Simulation summary

When a Ga dangling bond (backed by three N) with Si in place of the Ga near the interface of HfO2 on GaN(0001) (0.7 Å deep in GaN, interface 1, Ga-face (0001) GaN/HfO2) is calculated with DFT-HSE06 (remark: one site in one model; shallow levels aren't counted), the q(E_F = E_VBM), GaN is 2 e and the stable charge q at the GaN conduction-band edge Fermi level position is 0.00 e.
We ran DFT-r2SCAN on the calcium-vacancy pair (Ca(Al)–V(Al)) in 2H-AlN (spin-polarized, total moment 1 μB at charge state -1 and 2 μB at charge state -2, not the lowest-energy structure but a metastable one at charge state -1) (remark: may be a broken-symmetry spin state; the pair isn't bound at some charges) and found that its configuration-coordinate difference ΔQ between the q = -1 and q = -2 equilibrium geometries is 1.21 amu^½ Å and its largest single-atom relaxation between charge states -1 and -2 is 0.10 Å.
When AlH(CH3)2(ad) → Al(CH3)2(ad) + H(ad) on Al/Sc-terminated Al3Sc(111) precovered with 8.6 × 10¹⁴ Cl atoms/cm² (periodic surface cell of 1.16 square nanometres) is calculated with harmonic transition-state theory on optB88-vdW//rev-vdW-DF2 (remark: the same calculation in rev-vdW-DF2 missed its lab check on clean surfaces' barriers; the saddle has no imaginary mode on a rigid slab; the layer rearranges into a higher form than its reference, and a lower one may exist), the log10 of the rate constant of the forward reaction in s⁻¹ at 200 °C is 12.1, the log10 of the rate constant of the forward reaction in s⁻¹ at 300 °C is 12.2 and the log10 of the rate constant of the forward reaction in s⁻¹ at 400 °C is 12.2.
When the band of the skeletal bend at C bonded to three C and Ru (mixed with the rock of CH3 bonded to C; the highest in wavenumber of 3 such; one mode per cell) at the reacting site after the step Ru(dmbd)(CO)3 → Ru(dmbd)(CO)2* + CO* (dmbd = 2,3-dimethylbutadiene) on pristine W(110) slab (slab model with a cell area of 1.1 nm²) is calculated with r²SCAN+rVV10 (remark: not checked against measurements; the product may have lower forms), the out-of-plane IR intensity per cell is 0.1 km/mol.
We ran rev-vdW-DF2//PBE0-D3(BJ) on the gas-phase reaction CHCCHCCO → CHCCCCO + H and found that its molar reaction enthalpy at 298 K is 320.3 kJ/mol.
When the band of the rock of CH3 bonded to Si (mixed with the bend of OH bonded to two Al; the 2nd highest in wavenumber of 3 such; 2 modes per cell) at the reacting site after the step O-H* + O-SiMe2(NMe2)* → (O)2SiMe2* + HNMe2 (earlier: SiMe2(NMe2)2 binds at O-H and loses NMe2 as HNMe2) on hydroxylated α-Al2O3(0001), with 15.3 bridging OH per nm² (1.4 nm² cell) is calculated with r²SCAN+rVV10 (remark: such values missed their lab check in r2SCAN+rVV10; the product may have lower forms), the intensity-weighted mean harmonic frequency is 803 cm⁻¹.
When an O atom (bonded to 3 In and 1 Ga at 1.98 to 2.25 Å) in amorphous In-Ga oxide (In:Ga = 1:2) (defect-free, quenched sample 3) is calculated with HSE06 on r²SCAN geometries (remark: such values missed their lab check; a learned potential made the glass), the nuclear quadrupole coupling constant C_Q of ¹⁷O is -2.27 MHz.
When the band of the antisymmetric C-H stretch of CH3 bonded to O (the higher in wavenumber of 2 such; 3 modes per cell) at the reacting site after the step O-H* + O-Hf(OMe)3* → (O)2Hf(OMe)2* + MeOH (earlier: Hf(OMe)4 monomer binds at O-H and loses OMe as MeOH) on amorphous SiO2 surface carrying 4.1 × 10¹⁴ OH/cm² (slab model with a cell area of 1.5 nm²) is calculated with rev-vdW-DF2 (remark: one small patch, and a learned potential made the glass; the product may have lower forms), the bond length averaged over the stretching bonds is 1.103 Å.
When a recoiling P atom in GaP (space group F-43m) (bonded to 4 Ga, 144-atom cell at 0 K, kicked along [1 0.08 0.09], 55° from pointing at a bonded neighbour, on a line that passes 1.4 Å from the Ga atom 4.3 Å ahead, one trajectory after a recoil of 15.7 eV) is calculated with PBEsol on r²SCAN geometries (remark: not checked against measurements), the stored defect energy after relaxation is 6.71 eV.
When the band of the symmetric Si-N stretch of NH bonded to two Si (mixed with the rock of CH3 bonded to Si; symmetric Si-C stretch of CH3 bonded to Si; one mode per cell) at the reacting site after the step N-H* + SiMe3Cl → N-SiMe2Cl* + CH4 on β-Si3N4(0001) with 6.0 NH2 and 6.0 NH per nm² (1.5 nm² cell) is calculated with rev-vdW-DF2 (remark: such values missed their lab check in r2SCAN+rVV10; the product may have lower forms; less sure, as it couples to atoms that were held), the wave number (harmonic) is 707 cm⁻¹.
We ran G0W0@ωB97X-D3(BJ)//ωB97X-D3(BJ) on gaseous MeCN (name: acetonitrile) and found that its BE of occupied level 1 (levels counted from the highest, degeneracies grouped) is 12.6 eV, its BE of occupied level 2 (levels counted from the highest, degeneracies grouped) is 13.4 eV, its BE of occupied level 3 (levels counted from the highest, degeneracies grouped) is 16.4 eV and its BE of occupied level 4 (levels counted from the highest, degeneracies grouped) is 17.6 eV.
We ran r²SCAN with a full core hole on an O atom (neighbours In at 2.08 Å (which has 5 O), In at 2.18 Å (5 O), In at 2.24 Å (6 O), In at 2.53 Å (6 O); 1.98 Å from the defect) at an O vacancy (charge +2; the missing O was bonded to 3 In; nearest metals In at 2.0 Å, In at 2.0 Å, In at 2.2 Å, In at 3.4 Å and In at 3.4 Å) in amorphous In-Zn-O with In:Zn = 2:1 (spectrum broadened by 1 eV, photon energies calibrated using the experimental ZnO peak) (remark: not checked against measurements; a learned potential made the glass) and found that its X-ray absorption cross-section σ at O K-edge peak 1 of 4 is 1.10 Mb, its σ_peak (O K-edge, 2nd of 4 peaks) is 0.86 Mb, its O K-edge XANES intensity at the top of peak 3 of 4 (as a cross section) is 0.47 Mb and its O K-edge XAS intensity at the top of peak 4 of 4 (as a cross section) is 0.42 Mb.
We ran PBEsol on HSE06 geometries on the boron-selenium pair (B(Si)–Se(Si)) in c-Si (charge 0, spin 1/2, about Cs symmetry, nucleus: Si with 4 Si at 2.36 to 2.37 Å, 5.87 Å from the atom with the most spin, mean of 2 alike) (remark: probably depends on the cell's size; the isotropic part lacks core polarization) and found that its isotropic hyperfine constant a(²⁹Si) is -16.0 MHz and its A_dip(²⁹Si) (A∥ = A_iso + 2A_dip) is -0.34 MHz.
When a substitutional molybdenum impurity at the gallium site (Mo(Ga)) in zinc-blende GaAs (charge -1, atom: As with 1 Mo at 2.44 Å and 3 Ga at 2.45 Å, 2.4 Å from the defect) is calculated with PBEsol ΔSCF on r²SCAN geometries (remark: such values missed their lab check; one k-point can split like atoms by about 0.3 eV), the As 3d binding energy shift with respect to the pristine bulk is -0.54 eV.
When an O atom (neighbours Ga at 1.81 Å (which has 4 O), Ga at 1.96 Å (5 O), Ga at 2.00 Å (5 O)) in amorphous Ga-Zn oxide (Ga:Zn = 5:1) (defect-free, quenched sample 6, 1 eV broadening, energy scale calibrated to ZnO's measured peak) is calculated with r²SCAN with half a core hole (remark: such values missed their lab check; a learned potential made the glass), the rising-edge energy at 0.25 Mb in the O K-edge absorption spectrum is 532.85 eV, the O K-edge XAS centroid (528–548 eV) is 539.31 eV, the O K-edge XAS peak position (1st of 2 peaks) is 535.1 eV and the energy of the 2nd of 2 peaks in the O K-edge XANES is 540.7 eV.
We ran r²SCAN+rVV10 on the reaction Al(CH3)2* + H* → AlCH3* + CH4(g) (elimination from an adsorbed fragment; the group's CH3 leaves with the other site's H) at two bonded surface atoms (Ga-H and N-Al(CH3)2) on otherwise clean GaN(10-10) (1.32 nm² cell) (remark: the surface rearranged as it relaxed) and found that its zero-point correction to the activation barrier, from the start of the path is -0.05 eV.
We ran PBEsol ΔSCF on r²SCAN+rVV10 geometries on a surface Mo atom (bonded to H and 10 Mo, and to C of the adsorbate; 0.1 Å above the adsorbate-free surface's top heavy atom; one of 2 alike) beside reacted SiH2(NEt2)2 (split into C8H21N2Si (on Mo) and H (on Mo)) on pristine molybdenum (110) substrate (surface coverage 0.65 nm⁻²) (remark: its lab check passed, but had no case like this; other products may be lower) and found that its Mo 3d5/2 core-level binding energy relative to E_F (calibrated against one experimental peak) is 227.80 eV and its Mo 3d5/2 binding energy shift relative to the substrate peak is -0.09 eV.
When an In atom (bonded to 6 O; 2.65 Å from the defect) at interstitial H (charge -1; as H on metal; nearest metals Zn at 1.7 Å, Ga at 1.8 Å, In at 2.6 Å, Ga at 3.0 Å and Zn at 3.0 Å) in amorphous In-Ga-Zn oxide (In:Ga:Zn = 2:1:3) is calculated with DFT-r2SCAN (remark: such values missed their lab check, which had only other elements; a learned potential made the glass; usually not the lowest form at this charge), the ¹¹⁵In C_Q is -219 MHz and the asymmetry parameter of the nuclear quadrupole interaction is 0.22.
We ran DFT-HSE06 on the fluorine-strontium pair (F(O)–Sr(La)) in hexagonal La2O3 (ground-state configuration in each charge state) (remark: not checked against measurements) and found that its formation energy change ΔE_form of the defect in charge state 0 for a -1.5% hydrostatic change in cell volume is 38 meV, its formation energy change ΔE_form of the defect in charge state 0 for a +1.5% hydrostatic change in cell volume is -46 meV, its formation energy at -2% (001) biaxial strain relative to the unstrained crystal, q = 0 is 125 meV, its formation energy at +2% (001) biaxial strain relative to the unstrained crystal, q = 0 is -154 meV, its strain-induced shift in formation energy for the lowest-energy defect orientation, uniaxial stress along [100], -1% strain, q = 0 is 8 meV and its strain-induced shift in formation energy for the lowest-energy defect orientation, uniaxial stress along [100], +1% strain, q = 0 is -21 meV.
When manganese interstitial in amorphous HfSiO4 (E_F at midgap) is calculated with HSE06 on r²SCAN geometries (remark: not checked against measurements; a learned potential made the glass), the charge state with the lowest formation energy is 2 e.
When the band of the symmetric N-H stretch of NH2 bonded to two Hf (2 modes per cell) at the reacting site before the step N-H* + MoO2Cl2 → N-MoO2Cl* + HCl on aminated monoclinic HfO2(001), with 3.8 bridging NH2 and 3.8 bridging OH per nm² (1.1 nm² cell) is calculated with DFT-PBEsol (remark: not checked against measurements; rough, from few k-points), the infrared band strength per cell, summed over the two in-plane axes is 0.5 km/mol.
When the reaction CH3OH* → CH2OH* + H* on Ru(0001) precovered with 5.9 C2H5 per nm² (1.02 nm² cell) is calculated with RPBE//rev-vdW-DF2 (remark: the barrier may be too high, as the path starts above the reactants' lowest state), the reverse barrier height, E_b,rev, from products at infinite separation on the surface is 0.81 eV and the transition-state energy referenced to the vapour-phase reactant is 1.85 eV.
When the chlorine-scandium pair (Cl(O)–Sc(Zr)) in m-ZrO2 (charge state +2, 3-fold coordinated O site, C1 symmetry) is calculated with DFT-r2SCAN, the Cl-O bond distance at the defect site is 1.724 Å and the total magnetic moment (spin contribution) is 0 μB.
When a freestanding 0.8-nm-thick (10-10)-oriented thin film of Pt2Al3 (space group P-3m1) (7 atomic layers, Al-terminated on both sides, T = 300 K, transport along [0001]) is calculated with PBEsol on rescaled r²SCAN geometries (remark: not checked against measurements), the ballistic Landauer conductance per unit width at μ − E_F = -0.2 eV is 2.47 G₀/nm, the ballistic Landauer conductance per unit width at μ − E_F = -0.1 eV is 2.39 G₀/nm, the ballistic Landauer conductance per unit width at μ − E_F = +0.1 eV is 2.40 G₀/nm and the ballistic Landauer conductance per unit width at μ − E_F = +0.2 eV is 2.83 G₀/nm.
We ran ωB97M-V with measured sublimation enthalpies and rev-vdW-DF2's formation energy of the solid on the overall reaction TiI4(g) + 4 SiH3Cl(g) = TiSi2(s) + 2 SiCl2(g) + 6 H2(g) + 2 I2(g) (remark: this method missed its lab check) and found that its reaction enthalpy at 298 K is 4.20 eV.
When the conversion of *cyclo[C(CH2CH3)(O)CHCHCHCH] to *EtCp and *O on the (100) facet of Ir is calculated with harmonic transition-state theory on r²SCAN+rVV10//rev-vdW-DF2 (remark: the same calculation in rev-vdW-DF2 missed its lab check on barriers), the log10 of the rate constant of the forward reaction in s⁻¹ at 200 °C is 6.0, the log10 of the rate constant of the forward reaction in s⁻¹ at 300 °C is 7.3, the log10 of the rate constant of the forward reaction in s⁻¹ at 400 °C is 8.2 and the lg(k_rev/s⁻¹) at 300 °C, site-normalised, unit coverages is -0.3.
When Si3Ge (P-4m2) with a substitutional C concentration of 1.9×10²⁰/cm³ (0.521% of Si lattice sites) (ordered alloy, periodic charge-neutral dopants, site bordering 4 Si, lattice of the undoped alloy from r2SCAN, site point group -42m, no spin-orbit coupling) is calculated with TASK on r²SCAN geometries (remark: not checked against measurements), the calculated band gap E_g of the undoped host is 0.756 eV.
We ran DFT-HSE06 on the boron-boron pair (B(Si)–B(Si)) in hafnon (HfSiO4) (charge -1, spin 1/2, about C1 symmetry, nucleus: O with 1 B at 1.63 Å and 2 Hf at 2.31 to 2.32 Å, with the most spin) (remark: this charge is never the stable one) and found that its principal component of A(¹⁷O) with the smallest absolute value is 72.4 MHz, its intermediate-magnitude principal value of the ¹⁷O hyperfine tensor is 72.8 MHz, its ¹⁷O principal hyperfine coupling constant (largest in magnitude) is -309 MHz and its A_iso^core(¹⁷O) is 108 MHz.
When F⁻-induced Si–N bond scission in Si(NH2)3-NH2 (a cluster representing silicon nitride) in water (1 further explicit water, etchant at 1 mol/L, associative path) is calculated with ωB97M-V/C-PCM//B3LYP-D4 (remark: this method missed its lab check; with so few waters the separated reactants lie too high, so the etchant seems too reactive), the product-complex free energy at 25 °C, referenced to the free reactants is -20.4 kJ/mol.
We ran PBEsol on r²SCAN geometries on Cd dissolved in TiN (space group Fm-3m) (chemical potentials bounded by the elemental phases or spontaneous vacancy formation, competing compounds not considered) (remark: the same calculation in r2SCAN missed its lab check) and found that its activation energy for Ti-vacancy-mediated diffusion at equilibrium under Ti-rich conditions, referenced to the most stable site is 6.17 eV, its equilibrium E_a for N-vacancy-assisted diffusion from the ground-state site, Ti-rich is 5.20 eV, its equilibrium E_a for Ti-vacancy-assisted diffusion from the ground-state site, N-rich is 3.64 eV and its activation energy for N-vacancy-mediated diffusion at equilibrium under N-rich conditions, referenced to the most stable site is 12.82 eV.
We ran DFT-r2SCAN on the Ni_Cu substitution at the CSL Σ5 (310)[001] symmetric tilt boundary in θ CuAl2 (1 solute atom per 0.91 nm²) (remark: not checked against measurements) and found that its lowest segregation energy, referenced to a substitutional site in bulk CuAl2 (negative values favour segregation) is -0.05 eV.
When In-substituted m-phase HfO2 (P21/c) with an In cation fraction of 6.25% and a compensating O-vacancy fraction of 1.56% (ε_xx = ε_yy = +2% referred to the polar phase's (001) plane, this phase's own lowest-energy orientation, one SQS realization, Hf30In2O63) is calculated with r²SCAN+rVV10 (remark: not checked against measurements), the energy relative to the polar o-phase (Pca2_1) film is -75.9 meV per formula unit.